Computed values

PBEsol predicts that NiPd$_{2}$Sc$_{6}$Zn$_{3}$ (space group Cmmm) has an average distance between Ni and its 8 nearest neighbours of 2.775 Å.